Simulation summary

GGA-PBEsol predicts that Al2LuLaO6 (I-42m) (+1% uniaxial deformation along [110]) has an effective mass of electrons of 0.73 m_e.
HSE06 gives SnVS4 (Imma) a net magnetization of 0.17 μ_B/atom.